DFT results

Formula; Space group; System; Method; Remark; Result
PbZnSe2; P4/mmm; -; r²SCAN; -; "near-Fermi-level density of states (DOS, window half-width ≈ 0.2 eV) 0.189 states/eV per atom; mean magnitude of the group velocity on the Fermi surface 7.292 10⁵ m/s"
Zr4Te5S; C2/m, #12; -; r²SCAN; doubtful; near-Fermi-level density of states (DOS, window half-width ≈ 0.2 eV) 0.341 states/eV per atom
Ta5Bi; Cmmm, #65; fixed Zr5Bi cell; HSE06; -; near-Fermi-level density of states (DOS, window half-width ≈ 0.2 eV) 0.814 states/eV per atom
Ge3S2Te4; P3m1, #156; fixed Hf3S2Te4 cell; r2SCAN+rVV10; -; near-Fermi-level density of states (DOS, window half-width ≈ 0.2 eV) 0.539 states/eV per atom
Cr7Ga3; C2/m, #12; under uniaxial strain of +3% in the [010] direction; PBEsol; doubtful; "near-Fermi-level density of states (DOS, window half-width ≈ 0.2 eV) 0.476 states/eV per atom; spin polarization near the Fermi level -21.03 %; highest spin magnetic moment among all atomic sites 1.959 μ_B; energy relative to the unstrained structure 6.296 meV atom⁻¹; uniaxial stress (+ tensile, − compressive) 5.617 GPa"
Cu2Pd5; C2/m, #12; fixed Pt2Pd5 cell; r²SCAN; -; near-Fermi-level density of states (DOS, window half-width ≈ 0.2 eV) 1.211 states/eV per atom
Mo3Co3Cu; R3m, #160; pressurized to 16 GPa; PBEsol; -; "near-Fermi-level density of states (DOS, window half-width ≈ 0.2 eV) 1.061 states/eV per atom; spin polarization near the Fermi level -0.10 %; highest spin magnetic moment among all atomic sites 0.663 μ_B"
Y4IrS3; Cmmm, #65; -; r²SCAN; -; near-Fermi-level density of states (DOS, window half-width ≈ 0.2 eV) 0.625 states/eV per atom
LuZnGe; P63/mmc; on the lattice of LaZnGe; OFR2; -; near-Fermi-level density of states (DOS, window half-width ≈ 0.2 eV) 0.417 states/eV per atom
Ag3In; I4/mmm, #139; [001] axis strained by +1.6%, remaining dimensions unchanged; LDA; -; "near-Fermi-level density of states (DOS, window half-width ≈ 0.2 eV) 0.308 states/eV per atom; mean magnitude of the group velocity on the Fermi surface 12.06 10⁵ m/s"
RuCu2O5; I4mm, #107; -; mBEEF; -; near-Fermi-level density of states (DOS, window half-width ≈ 0.2 eV) 0.230 states/eV per atom
HfNbPtS6; P3m1, #156; -3% isotropic strain within the (0001) plane; HSE06+D3(BJ); -; near-Fermi-level density of states (DOS, window half-width ≈ 0.2 eV) 0.170 states/eV per atom
TaVSSe3; P3m1, #156; -; LDA; -; "near-Fermi-level density of states (DOS, window half-width ≈ 0.2 eV) 0.659 states/eV per atom; highest spin magnetic moment among all atomic sites 0.039 μ_B; spin polarization near the Fermi level -4.37 %"
RuNb3; P21/m; on the lattice of RuMo3; r²SCAN; -; near-Fermi-level density of states (DOS, window half-width ≈ 0.2 eV) 1.042 states/eV per atom
Ta4NbFe; C2/m; -; AM05; -; "near-Fermi-level density of states (DOS, window half-width ≈ 0.2 eV) 0.775 states/eV per atom; spin polarization near the Fermi level -0.17 %; highest spin magnetic moment among all atomic sites 0.354 μ_B"
Li7Cu; C2/m, #12; -; MS-PBEl; -; near-Fermi-level density of states (DOS, window half-width ≈ 0.2 eV) 0.417 states/eV per atom
Co4Pt5Cu; P4/mmm, #123; +3% equibiaxial strain in (001), other strain components zero; LDA; -; "near-Fermi-level density of states (DOS, window half-width ≈ 0.2 eV) 1.133 states/eV per atom; spin polarization near the Fermi level -60.92 %; highest spin magnetic moment among all atomic sites 1.917 μ_B; MAE per atom (> 0 for easy axis) 0.333 meV atom⁻¹; MAE density (easy axis if positive) 3.972 MJ/m³; orbital moment m_orb of the most strongly magnetic element 0.091 μ_B"
Pd5Hf; Cmmm, #65; -; PBEsol; -; near-Fermi-level density of states (DOS, window half-width ≈ 0.2 eV) 0.438 states/eV per atom
La2NiAlO6; R-3; -; PBEsol; -; "near-Fermi-level density of states (DOS, window half-width ≈ 0.2 eV) 0.295 states/eV per atom; spin polarization near the Fermi level 99.34 %; highest spin magnetic moment among all atomic sites 0.775 μ_B"
SrAg4Zn; P-6m2; +3% biaxial strain in the (0001) plane; optB88-vdW; -; "near-Fermi-level density of states (DOS, window half-width ≈ 0.2 eV) 0.413 states/eV per atom; energy relative to the unstrained structure 10.01 meV atom⁻¹; ⟨σ_∥⟩ (tension positive) 2.337 GPa"
LaZnAl; P63mc; +3.38% shear strain between [11-20] and [1-100]; r2SCAN-L; doubtful: the average over energy may be far from the value at the Fermi level itself, and can even change the other way; near-Fermi-level density of states (DOS, window half-width ≈ 0.2 eV) 0.170 states/eV per atom
Mn2Fe2Pt3; Imm2; -; r²SCAN; doubtful: it relaxed to a cell whose proportions differ from the given one's by over 8%; "near-Fermi-level density of states (DOS, window half-width ≈ 0.2 eV) 0.563 states/eV per atom; spin polarization near the Fermi level -19.98 %; highest spin magnetic moment among all atomic sites 3.889 μ_B"
Ag2CuGa2; I4mm; -; vdW-DF3-opt1; -; near-Fermi-level density of states (DOS, window half-width ≈ 0.2 eV) 0.295 states/eV per atom
VCr2Mn3; P4/mmm, #123; [001], [110] shear strain component = +3.38%; PBEsol; -; "near-Fermi-level density of states (DOS, window half-width ≈ 0.2 eV) 1.338 states/eV per atom; energy relative to the unstrained structure 4.409 meV atom⁻¹; shear stress σ_s 3.803 GPa"
TiOsFeAl; F-43m; +1.2% biaxial strain in the (001) plane; PBEsol+SOC; -; "near-Fermi-level density of states (DOS, window half-width ≈ 0.2 eV) 0.841 states/eV per atom; highest spin magnetic moment among all atomic sites 0.836 μ_B; maximum magnitude of the site-projected orbital moment 0.075 μ_B"
Y2Pt6Al; C2/m, #12; -1.5% isotropic strain within the (001) plane; r²SCAN; -; "near-Fermi-level density of states (DOS, window half-width ≈ 0.2 eV) 0.434 states/eV per atom; energy relative to the unstrained structure 8.250 meV atom⁻¹; ⟨σ_∥⟩ (tension positive) -5.056 GPa"
Cr2Ir; Cmcm, #63; -; SCAN; doubtful: the average over energy may be far from the value at the Fermi level itself, and can even change the other way; near-Fermi-level density of states (DOS, window half-width ≈ 0.2 eV) 1.041 states/eV per atom
Hf2PtGe; P21/m; -; vdW-DF3-opt1; -; near-Fermi-level density of states (DOS, window half-width ≈ 0.2 eV) 0.648 states/eV per atom
Y5CSe4; I4/m, #87; -; r²SCAN; -; near-Fermi-level density of states (DOS, window half-width ≈ 0.2 eV) 0.436 states/eV per atom
Pt5GaAs; P4/mmm, #123; [100], [001] shear strain component = +4.5%; PBEsol; -; "near-Fermi-level density of states (DOS, window half-width ≈ 0.2 eV) 0.181 states/eV per atom; energy relative to the unstrained structure 8.094 meV atom⁻¹; shear stress σ_s 3.673 GPa"
Nb6GeSb; Pm-3, #200; -; HSE06; -; near-Fermi-level density of states (DOS, window half-width ≈ 0.2 eV) 0.885 states/eV per atom
CoNi3; I4/mmm, #139; -; r²SCAN; -; "near-Fermi-level density of states (DOS, window half-width ≈ 0.2 eV) 0.970 states/eV per atom; spin polarization near the Fermi level -71.55 %; G_H 105.6 GPa; Hill Young's modulus E_H 272.7 GPa; second-order elastic constant C11 300.5 GPa; second-order elastic constant C12 188.0 GPa"